Calculated properties

At the r²SCAN+rVV10 level, the band of the skeletal bend at CH bonded to two C and Hf (the lower in wavenumber of 2 such; 2 modes per cell) at the reacting site before the step O-Hf(C5H5)(NMe2)(OH)* + H2O → O-Hf(C5H5)(OH)2* + HNMe2 (earlier: HfCp(NMe2)3 binds at O-H and loses NMe2 as HNMe2, then H2O replaces the grafted group's NMe2 with OH, releasing HNMe2) on SiO₂(101) (α-cristobalite, 4.9 single silanols/nm²) (1.6 nm² supercell) (remark: such values missed their lab check in r2SCAN+rVV10) shows an ω_harm (intensity-weighted mean) of 629 cm-1 and a harmonic frequency with H replaced by D of 552 cm-1.